[LDA] (111) Mg3Ga surface (Pm-3m, cubic), 12.4 Å thick film (remark: doubtful): density of states within about 0.2 eV of the Fermi energy = 0.409 states/eV per atom
[optB88-vdW] Sn2SiGe2 (P1) (remark: doubtful: the average over energy may be far from the value at the Fermi level itself, and can even change the other way): density of states within about 0.4 eV of the Fermi energy = 0.094 states/eV per atom
[PBEsol] Ag2Te3Mo3O16 (C2, monoclinic), neutral tellurium self-interstitial, 24-atom host supercell, chemical potentials taken from the elemental phases: defect formation enthalpy ΔHf = 3.85 eV
[r2SCAN] Nb14MoRh (P4/mmm), neutral Nb vacancy (site 2 of 5), 32-atom cell, from the pure elements: defect formation enthalpy ΔHf = 2.44 eV
[BEEF-vdW] (10-10) IrRhPd surface (P-3m1, trigonal), 9.4 Å thick film: density of states within about 0.2 eV of the Fermi energy = 1.495 states/eV per atom
[r²SCAN+D4] BaSrTe2 (R3m, rhombohedral), antimony substitutional on tellurium (site 2 of 2), sublattice concentration 1/14 (remark: doubtful: it includes the strain energy of another functional's geometry): substitution energy E_sub = 2.74 eV
[r2SCAN] BeB2C2 (Pmmn, orthorhombic), mercury substitutional on boron (site 3 of 3), sublattice concentration 1/16 (remark: doubtful: the moment doesn't fit the electron count, so bands are partly filled on this k-mesh): total spin magnetic moment of the cell = 1.237 μB, highest spin moment of any atom = 0.178 μB
[r2SCAN] delafossite YCuO2 (R-3m, rhombohedral), scandium substitutional on copper, sublattice concentration 1/7: substitution energy E_sub = -1.38 eV